Simulation summary

compound, system, functional, remark, IAO-derived net atomic charge q(O) in the ground state [e]
SiO2/4H-SiC stack with (0001) and (000-1) interfaces, O atom (bonded to 1 C at 1.45 Å and 1 Si at 1.68 Å with an angle of 120°; 4.1 Å from the defect's centre; 0.5 Å into the amorphous SiO2 from the interface at the C face (000-1) of 4H-SiC) at an O vacancy (charge -1; spin moment 1 μB; 1.7 Å into the amorphous SiO2 from the interface at the C face (000-1) of 4H-SiC) in a stack, DFT-HSE06, one small model of the interface, -0.67
HfO2/SiO2 on Si(001) (model 2), O atom (bonded to 1 Si at 1.62 Å and 3 Hf at 2.19 to 2.79 Å; 1.9 Å into the amorphous HfO2 from the SiO2/HfO2 interface nearest the channel's upper face) in a stack, DFT-HSE06, one small model of the interface, -0.91
m-HfO2(001) on a-SiO2, O atom (bonded to 1 Si at 1.61 Å and 1 Hf at 1.98 Å with an angle of 124°; 3.6 Å from the defect's centre; 0.1 Å into the amorphous SiO2 from the interface) at an O vacancy (charge -2; 1.8 Å into the monoclinic HfO2 from the interface) in a stack, DFT-HSE06, one small model of the interface, -0.87
SiO2 on Si(111), O atom (bonded to 2 Si at 1.62 to 1.64 Å with an angle of 148°; 4.3 Å from the defect's centre; 1.0 Å into the amorphous SiO2 from the interface) at interstitial H (charge +1; 2.6 Å into the Si from the interface) in a stack, DFT-HSE06, one small model of the interface, -0.91